Simulation summary

[HSE06] ilmenite-type ZnGeO3 in R-3, Cu substituting for Ge, 1 in 8 (remark: doubtful: it includes the strain energy of another functional's geometry): energy of substitution = 6.3 eV